Computed values

Formula & Symmetry & Method & Result \\
\hline
Ti4Cr2Ga3C3 & C2/c & r²SCAN & number of 4p electrons per gallium atom in filled states 2.3; occupied Ga 4p band centre relative to E_F -3.15 eV; number of 2p electrons per carbon atom in filled states 3.3; occupied C 2p band centre relative to E_F -4.09 eV \\
GdCu2Si2 & I4/mmm & r²SCAN & number of 3p electrons per silicon atom in filled states 3.2; occupied Si 3p band centre relative to E_F -3.60 eV \\
Mn2PaO6 & I4/mmm & r2SCAN+U & number of 3d electrons per manganese atom in filled states 4.9; occupied Mn 3d band centre relative to E_F -4.22 eV; number of 6d electrons per protactinium atom in filled states 1.4; occupied Pa 6d band centre relative to E_F -3.80 eV; number of 5f electrons per protactinium atom in filled states 1.4; occupied Pa 5f band centre relative to E_F -2.22 eV \\
CaAuBi & P63mc & r2SCAN+rVV10 & number of 5d electrons per gold atom in filled states 9.7; occupied Au 5d band centre relative to E_F -5.28 eV; number of 6s electrons per bismuth atom in filled states 1.8; occupied Bi 6s band centre relative to E_F -11.88 eV; number of 6p electrons per bismuth atom in filled states 4.3; occupied Bi 6p band centre relative to E_F -3.35 eV \\
CdIn2TiO6 & R3 & r²SCAN & number of 4d electrons per cadmium atom in filled states 9.9; Cd 4d-band center vs. VBM (occupied states) -6.40 eV; number of 5s electrons per indium atom in filled states 0.5; In 5s-band center vs. VBM (occupied states) -4.83 eV; number of 5p electrons per indium atom in filled states 0.7; In 5p-band center vs. VBM (occupied states) -3.26 eV \\
BaIrZn2 & Cmcm & r²SCAN & number of 5p electrons per barium atom in filled states 6.0; occupied Ba 5p band centre relative to E_F -13.87 eV; number of 5d electrons per iridium atom in filled states 8.7; occupied Ir 5d band centre relative to E_F -2.19 eV; number of 3d electrons per zinc atom in filled states 10; occupied Zn 3d band centre relative to E_F -7.27 eV \\
V2Cu3Sb4 & P63/mmc & r²SCAN & number of 3d electrons per vanadium atom in filled states 4.2; occupied V 3d band centre relative to E_F -1.95 eV; number of 3d electrons per copper atom in filled states 9.8; occupied Cu 3d band centre relative to E_F -3.38 eV; number of 5s electrons per antimony atom in filled states 1.7; occupied Sb 5s band centre relative to E_F -10.02 eV \\
PdAu4Sn & C2/m & r²SCAN & number of 4d electrons per palladium atom in filled states 9.4; occupied Pd 4d band centre relative to E_F -2.60 eV; number of 5d electrons per gold atom in filled states 9.7; occupied Au 5d band centre relative to E_F -4.62 eV; number of 5s electrons per tin atom in filled states 1.6; occupied Sn 5s band centre relative to E_F -7.59 eV \\
Ti2V4Ga3C3 & C2/c & r²SCAN & number of 4p electrons per gallium atom in filled states 2.3; occupied Ga 4p band centre relative to E_F -3.34 eV; number of 2p electrons per carbon atom in filled states 3.3; occupied C 2p band centre relative to E_F -4.36 eV \\
La2Ir4AuSn3 & P-4m2 & r²SCAN & number of 5d electrons per gold atom in filled states 9.6; occupied Au 5d band centre relative to E_F -4.79 eV; number of 5s electrons per tin atom in filled states 1.4; occupied Sn 5s band centre relative to E_F -8.17 eV; number of 5p electrons per tin atom in filled states 2.7; occupied Sn 5p band centre relative to E_F -3.59 eV \\
ZnTaNbO6 & P21212 & r²SCAN & number of 2p electrons per oxygen atom in filled states 4.9; O 2p-band center vs. VBM (occupied states) -2.46 eV \\
C4H6O3S2 & P21/c & r2SCAN+rVV10 & number of 2p electrons per carbon atom in filled states 2.4; C 2p-band center vs. VBM (occupied states) -5.74 eV; number of 1s electrons per hydrogen atom in filled states 0.6; H 1s-band center vs. VBM (occupied states) -5.84 eV; number of 2p electrons per oxygen atom in filled states 4.4; O 2p-band center vs. VBM (occupied states) -4.79 eV \\